DFT results

geikielite (MgTiO3) [R-3] by r²SCAN+rVV10 (remark: the highest of several in any direction) => LO phonon frequency at Γ 820 cm⁻¹
marcasite-type FeSe2 [Pnnm] by r2SCAN => cohesive energy (E_c) 3.54 eV per atom